DFT results

We ran HSE06 hybrid DFT on tetragonal BaLi$_2$As$_2$(100) surface [I4/mmm] (t$_{film}$ = 11.2 Å) and found that its calculated smallest direct gap is 0.914 eV.

When the (11-20) surface of IrZnIn2 [P63/mmc] (11.1 Å film) is calculated with MACE-MPA-0 (machine-learned potential), the surface formation energy is 0.70 J m-2.

When a film with its surfaces parallel to the (110) planes of AlAu$_2$ (around 8 angstroms thick, outermost aluminum swapped out for gallium) is calculated with DFT (PBEsol), the mean distance to the closest neighbouring atom is 2.555 angstrom, the thickness d from the bottommost to the topmost atom is 6.770 angstrom and the nearest-neighbor distance between a substituted site and the rest of the film is 2.586 angstrom.

We ran HSE12 on the (100) surface of RbBa2TaO5 [Immm] (8.1 Å film) and found that its conduction band minimum below the vacuum level is 0.75 eV.

We ran DFT (PBEsol) on rhombohedral TiIn$_3$Sc$_3$Se$_8$ [R$\bar{3}$m] and found that its C33 is 69.40 GPa, its C44 is 29.58 GPa and its Poisson's ratio ν$_H$ in the Hill approximation is 0.218.

When monoclinic MoTa$_3$N$_4$(110) surface [P2/m] (t$_{film}$ = 7.5 Å) is calculated with HISS (remark: doubtful: it includes the strain energy of another functional's geometry), the surface formation energy is 2.65 J m-2.

We ran DFT (PBEsol) on tetragonal SnAg$_3$La$_4$ [I4/mmm] and found that its mean density of states in a window of roughly ±0.4 eV centred on E$_F$ is 1.033 states/eV per atom.

When tetragonal Nb$_2$Ti$_2$CN$_3$ [P4/mmm] is calculated with HSE06 hybrid DFT, the calculated electronic band gap is 0.00 eV.